Calculated properties

Within PBEsol on HSE06 geometries, Si-site B next to Si-site Sc in 4H-SiC (space group P63mc) (4H polytype, charge -1, spin 1/2, on the hexagonal site of Si and the quasi-cubic site of Si, about Cs symmetry, nucleus: Si with 4 C at 1.87 to 1.90 Å, 1.88 Å from the atom with the most spin, mean of 2 alike) (remark: the isotropic part lacks core polarization) is found to have a ²⁹Si isotropic hyperfine coupling constant of 19.8 MHz and a ²⁹Si anisotropic hyperfine parameter b (with A∥ = a + 2b) of -0.31 MHz.